We ran DD-RSH-CAM on Cl on S's site in 3R-MoS2 (space group R3m) (on the 3a site with 3 Mo neighbours at a mean 2.40 Å) (remark: a charge may not be stable; this method missed its lab check) and found that its E_CBM - E(-1/0) is 0.07 eV.
We ran DFT-r2SCAN on O interstitial in amorphous In-Ga-Zn-O (In:Ga:Zn = 3:1:2) (site hosting a peroxo group at defect charge 0, one O having Zn and In neighbors at 1.93 and 2.44 Å respectively, its partner three In at 2.27, 2.31 and 2.32 Å) (remark: a learned potential made the glass; not checked against measurements, and a related check on crystals missed; the RPA puts such levels lower in energy; one site in one model; includes a lasting rearrangement of the glass) and found that its E_CBM - E(-2/0) is 0.89 eV.
When H interstitial in amorphous In-Si-Zn-O (In:Si:Zn = 3:1:2) (site average) is calculated with DFT-r2SCAN (remark: a learned potential made the glass; not checked against measurements; the RPA puts such levels lower in energy), the charge transition level ε(+1/-1) below the CBM with the -1 state restricted to the hydride is -0.95 eV.
When oxygen interstitial in low-density a-InGaZnO4 with a density of 4.75 g cm⁻³ (at a site where it rests at charge 0 as a peroxide ion, with O bonded to Ga at 1.90 Å, In at 2.28 Å, and O bonded to Zn at 2.15 Å, In at 2.25 Å, In at 2.26 Å) is calculated with DD-PBE0 (remark: a learned potential made the glass; not checked against measurements, and a related check on crystals missed; one site in one model; includes a lasting rearrangement of the glass), the E_CBM - E(-2/0) is 1.90 eV.
When self-trapped holes (a peroxide at charge +2) in amorphous In-Ga oxide (In:Ga = 1:5) (localized on atoms within a few Å of an O site at the valence band maximum, initially O–Ga 1.77 and 1.78 Å) is calculated with DFT-HSE06 (remark: a learned potential made the glass; not checked against measurements, and a related check on crystals missed; one site in one model), the E_CBM - E(0/+2) is 2.02 eV and the E(0/+2) - E_VBM is 1.09 eV.
We ran HSE06 (relaxed in HSE06) on O-vacancy defect in a-In-Mg-Zn-O of metal composition In:Mg:Zn = 3:1:2 (atomic) (site average) (remark: a learned potential made the glass; not checked against measurements; the RPA puts such levels lower in energy; leaves out sites that trap nothing, so probably too deep for the whole film; some of its traps are shallow in r2SCAN, and may ionise in a larger cell) and found that its E_CBM - E(0/+2) is -0.34 eV, its (+2/0) charge transition level below the conduction band minimum, after any downhill hop in each charge state is -0.46 eV and its ε(+2/0) below the CBM, with both charge states at the same site is -0.14 eV.
When O-vacancy defect in a-In-Ga-Zn-O of metal composition In:Ga:Zn = 3:1:1 (atomic) (mean over samples) is calculated with HISS (remark: a learned potential made the glass; not checked against measurements; some of its traps are shallow in r2SCAN, and may ionise in a larger cell), the defect level +2/0 below EC (positive = below the CBM), with each charge state at its minimum-energy site is -0.19 eV.
When amorphous gallium zinc oxide (1:2 Ga:Zn) with one O replaced by F (site: O, original bond lengths: O–Ga 1.89 and 1.95 Å, O–Zn 2.09 and 2.15 Å) is calculated with DFT-HSE06 (remark: a learned potential made the glass; not checked against measurements; one site in one model; may include the glass's own relaxation), the E_CBM - E(-1/+1) is -0.16 eV.